Simulation summary

Calculations on lithium hexafluorostannate (Li2SnF6) (space group P-31m, trigonal) with DFT-r2SCAN yield a theoretical density of 4.28 g/cm^3, a decomposition energy (negative if stable) of -68 meV per atom and a cohesive energy (E_coh) of 4.29 eV/atom. Calculations on V2MnSi6 (space group C222) with DFT-r2SCAN yield a theoretical density of 4.96 g/cm^3, a decomposition energy (negative if stable) of 22 meV per atom, a cohesive energy (E_coh) of 4.86 eV/atom and an electronic DOS g(E_F) of 0.24 per eV per atom. With r²SCAN+rVV10, we obtain for Mg2Cd2Te3Se (space group Cmm2, orthorhombic) a theoretical density of 4.75 g/cm^3, a decomposition energy (negative if stable) of 46 meV per atom and a cohesive energy (E_coh) of 2.90 eV/atom. Calculations on Ca2Sb (space group I4/mmm, tetragonal) with r²SCAN+rVV10 yield a theoretical density of 3.59 g/cm^3, a decomposition energy (negative if stable) of -3 meV per atom and a cohesive energy (E_coh) of 3.47 eV/atom. Measurements on Ca2Sb (I4mm) find a density of 3.65 g/cm³ (single crystal). Calculations on PuNi3-type ThFe3 with DFT-r2SCAN yield a theoretical density of 10.13 g/cm^3, a decomposition energy (negative if stable) of 54 meV per atom, a cohesive energy (E_coh) of 4.93 eV/atom and an electronic DOS g(E_F) of 0.91 per eV per atom. Calculations on Sm4O4Se3 (space group Amm2, orthorhombic) with DFT-r2SCAN yield a theoretical density of 7.09 g/cm^3 and a decomposition energy (negative if stable) of -12 meV per atom. When Sm4O4Se3 (phase not stated) is measured, the density is 7.22 g/cm³ (X-ray density). With r²SCAN+rVV10, we obtain for NdMgAsO (space group P4/nmm, tetragonal) a theoretical density of 5.53 g/cm^3 and a decomposition energy (negative if stable) of 223 meV per atom. With DFT-r2SCAN, we obtain for Sc2InN (space group P6_3/mmc, hexagonal) a theoretical density of 5.30 g/cm^3, a decomposition energy (negative if stable) of 40 meV per atom, a cohesive energy (E_coh) of 5.14 eV/atom and an electronic DOS g(E_F) of 0.54 per eV per atom.